DFT results

Cd2KF5 (#71)
functional: DFT-PBEsol
atomic volume: 15 Å³/atom